| Crystal | Symmetry | Method | Remark | ΔE<sub>f</sub> [eV/atom] |
|---|---|---|---|---|
| Ba2LuBiO6 | C2/m | HSE06 | - | -2.5 |
| SnZrMoSe<sub>6</sub> | P3m1 | r2SCAN+rVV10 | - | -0.8 |
| RbAlBiH | R3m | RPA@r2SCAN | - | -0.4 |
| La<sub>2</sub>SnBr<sub>2</sub> | R-3m | rVV10 | - | -1.6 |
| Mn<sub>2</sub>Ag<sub>2</sub>AsS<sub>6</sub> | C2/c | r2SCAN | doubtful | -0.5 |
| RbRuS2 | C2/c | PET-OMat-S (machine-learned potential) | - | -0.7 |
| SnAsS<sub>3</sub> | C2/m | r2SCAN+rVV10 | - | -0.3 |
| MgFe2O3 | C2/m | r2SCAN | - | -1.9 |
| Rh3Zn2Bi | P-3m1 | PBEsol | - | -0.2 |
| Fe6TeSSe | #8 | PBEsol | - | 0.0 |
| MnGe2SeTe2 | I4/mmm | SOGGA11 | not the ground state; doubtful: it includes the strain energy of another functional's geometry | -0.3 |
| BaPtSn | P2<sub>1</sub>3 | r2SCAN | - | -1.0 |
| Ba<sub>2</sub>PtIrSb<sub>2</sub> | P-6m2 | HSE06 | - | -0.8 |
| PbSi<sub>6</sub>C<sub>3</sub>Ge<sub>4</sub> | R3m | PBEsol | - | 0.4 |
| HfZrTiN<sub>3</sub> | P2/m | r2SCAN | - | -2.0 |
| CoPdS<sub>2</sub> | P-6m2 | RPA@r2SCAN | - | -0.2 |